We ran HISS on Ba3Sc2Cu2O5Te2 (I4/mmm) and found that its theoretical energy band gap is 2.63 eV.